Formula & Case & Method & Remark & Result \\
\hline
α-cristobalite SiO2(101) with 4.9 single silanols per nm² & O atom (in F4HOW; bonded to H and W; donating an H bond to O) of the adsorbed product of the step O-WF5* + H2O → O-WF4(OH)* + HF (earlier: WF6 binds at O-H and loses F as HF), coverage 0.61 per nm² & PBEsol ΔSCF on r²SCAN+rVV10 geometries & its lab check passed, but had no case like this; the product may have lower forms & core-level O 1s binding energy (from the vacuum level of the adsorbate-free surface, calibrated to one measured line) 538.30 eV; core-level O 1s binding-energy shift (relative to the substrate's own line) 0.35 eV \\
a-HfO$_2$ (6.7 OH/nm²) & O atom (bonded to C and Al, and to Hf of the surface) of intact adsorbed AlMe2(OiPr), adsorbed at an areal density of 0.84/nm² & r²SCAN ΔSCF on r²SCAN+rVV10 geometries & its lab check passed, but had no case like this; one small patch, and a learned potential made the glass & core-level O 1s binding energy (from the vacuum level of the adsorbate-free surface, calibrated to one measured line) 535.88 eV; core-level O 1s binding-energy shift (relative to the substrate's own line) 1.53 eV; initial-state part of the O 1s shift (relative to the substrate's own line) 0.66 eV; final-state (screening) part of the O 1s shift (relative to the substrate's own line) 0.87 eV \\
a-Al$_2$O$_3$ (7.2 OH/nm²) & surface O atom (bonded to 3 Al; accepting an H bond from O; 2.9 Å below the adsorbate-free surface's top heavy atom) beside reacted PCl3 (split into Cl2P (on O) and HCl (with H from the slab, with no bond to the surface)), adsorbed at an areal density of 0.90/nm² & HSE06 ΔSCF on r²SCAN+rVV10 geometries & its lab check passed, but had no case like this; one small patch, and a learned potential made the glass; the surface is metastable, as it has a lower form; other products may be lower & core-level O 1s binding energy (from the vacuum level of the adsorbate-free surface, calibrated to one measured line) 535.90 eV; core-level O 1s binding-energy shift (relative to the substrate's own line) -0.10 eV \\